1. wurtzite MgO (P63mc), (21-30) surface: DFT (r2SCAN) γ_surf 1.57 J/m²; vs expt.: MgO (Fm-3m): mean surface energy = 1 J/m² (298 K, in vacuum)
2. Cu4(SO4)Te (P2_13, #198): DFT (r2SCAN) bulk modulus 59 GPa
3. InAs4Te7 (P-3m1, #164): r²SCAN+rVV10 modulus of rigidity 21 GPa, Young's modulus E 52 GPa
4. NaAsTeO6 (P-31c): Boltzmann equation in r²SCAN ratio of coherence conductivity κc to total lattice thermal conductivity κL at 300 K (BTE with the r2SCAN functional) 1.94 %, lattice thermal conductivity anisotropy ratio κ_max/κ_min at 300 K (BTE, r2SCAN) 12.46, lowest principal lattice thermal conductivity at 300 K from the phonon Boltzmann equation with r2SCAN force constants 1.52 W/(m K), average frequency-normalised phonon broadening at 300 K at the r2SCAN level 1.4 %, average lattice thermal conductivity at 300 K (r2SCAN) 13.1 W/(m K)